{"formula": "GeSiS₃", "sg": "P2₁/c, no. 14", "xc": "r2SCAN+rVV10", "formation energy from the elements [eV atom⁻¹]": -0.61}
{"formula": "BaCu₂GaS₄", "sg": "I-42m, no. 121", "case": "(100) surface plane, 12.7 Å film", "xc": "r2SCAN+D3(BJ)-ATM+SOC", "density of states within about 0.2 eV of the Fermi energy [states/eV per atom]": 0.736}
{"formula": "Ni2AuCu", "sg": "P4mm", "xc": "MACE-MPA-0 (machine-learned potential)", "B_0 [GPa]": 159}
{"formula": "MgSiPAs", "sg": "Cc, no. 9", "case": "(010) surface plane, 16.5 Å film", "xc": "PBEsol", "electron affinity (EA) [eV]": 4.33}
{"formula": "Mg₂Zn₄Se₄TeS", "sg": "Cm, no. 8", "xc": "PBE0", "energy at which optical absorption first reaches 10 per micrometre [eV]": 4.521, "reflectance at 589 nm [%]": 16.18, "n(589 nm)": 2.346, "extinction coefficient at 589 nm": 0.000, "n(193 nm)": 3.186, "extinction coefficient at 193 nm": 1.336}
{"formula": "ordered LiBa₀.₅Sr₀.₅Bi", "sg": "P-3m1, no. 164", "case": "(11-20) surface plane, 9.9 Å film", "xc": "HSE06", "average nearest-neighbor distance [Å]": 3.006, "slab thickness between the outermost nuclei [Å]": 7.686, "minimum atomic pair distance r_min [Å]": 2.773}
{"formula": "ordered In₀.₂₅Al₀.₇₅P₀.₂₅As₀.₇₅", "sg": "P3m1, no. 156", "case": "(11-20) surface plane, 4.0 Å film", "xc": "r2SCAN+D3(BJ)", "remark": "doubtful: it includes the strain energy of another functional's geometry", "surface energy σ [J/m2]": 0.72}
{"formula": "CeRu₂P₂", "sg": "I4/mmm, no. 139", "case": "Se incorporated on the P sublattice, 1 in 10", "xc": "PBEsol", "density of states within about 0.4 eV of the Fermi energy [states/eV per atom]": 1.472}
{"formula": "VFeGa", "sg": "I4mm", "xc": "HSE06", "remark": "doubtful: it includes the strain energy of another functional's geometry", "formation energy from the elements [eV atom⁻¹]": 0.22}
{"formula": "Ca₂GeP₂", "sg": "Cmc2₁, no. 36", "case": "(100) surface plane, 3.8 Å film", "xc": "r2SCAN+D3(BJ)", "ionization potential [eV]": 2.88}
{"formula": "ZrAgAl", "sg": "P-6m2", "case": "(11-20) surface, 11.2 Å film", "xc": "HSE06", "workfunction [eV]": 4.29}
{"formula": "Zr₄ZnInC₂", "sg": "P-6m2, no. 187", "xc": "PBEsol", "formation energy from the elements [eV atom⁻¹]": -0.66}